DFT results

product complex of the gas-phase ligand exchange Sb(N(CH3)2)3 + SiH2Cl2 → Sb(N(CH3)2)2Cl + SiH2ClN(CH3)2, singlet | ωB97X-D3(BJ) | r_Sb–N (bond cleaved in the reaction) 2.97 Å | Sb–N Mayer BO (bond cleaved in the reaction) 0.07 | r_Si–Cl (bond cleaved in the reaction) 3.95 Å | Si–Cl Mayer BO (bond cleaved in the reaction) 0.00 | Sb-Cl bond distance (bond that forms during the reaction) 2.37 Å | Mayer bond index of the Sb-Cl bond that the reaction creates 0.92